Computed values

barium tin vanadium oxide BaSnV2O8 in P-3m1; BEEF-vdW; incompressibility: 63 GPa
ScInS2 in R-3m, -1.5% biaxial strain in the (0001) plane, other dimensions held; HSE06; mean nearest-neighbour (NN) spacing: 2.715 Å; shortest S–neighbor distance in the first coordination shell: 2.577 Å; longest S bond length in the first coordination shell: 2.577 Å
magnesium tin nitride MgSnN2 in P3m1; PBEsol (remark: without LO-TO splitting); highest optical phonon frequency at Γ: 658 cm⁻¹
lanthanum iridium arsenide LaIrAs in I4_1md, (100) plane strained biaxially by -2%; PET-MAD-S 1.6 (machine-learned potential) (remark: without LO-TO splitting); highest optical phonon frequency at Γ: 253 cm⁻¹
mercury platinum chloride HgPtCl6 in C2/m, uniaxial [001] strain of -3%; r²SCAN+D3(BJ); volume: 24.3 Å^3/atom
intermetallic PtAgCu2 in I4/mmm; EAM (force field); incompressibility: 142 GPa
Ca2Ag2SeTeF2 in P4mm; HSE06; calculated lowest direct bandgap: 1.795 eV
intermetallic RuPtNiAl3 in P4mm; r²SCAN; ρλ along the c-axis: 32.68 10⁻¹⁶ Ω m²